tetragonal TaAs [I4_1md], freestanding 0.59-nm-thick (001)-oriented thin film, 4 atomic planes, different top and bottom terminations (top: Ta), ordered array of 8.4 O adatoms per nm² on the upper surface by PBEsol on rescaled r2SCAN geometries (remark: not checked against measurements) → adsorption energy per O atom relative to ½ O2 (negative = bound, no ZPE) -4.91 eV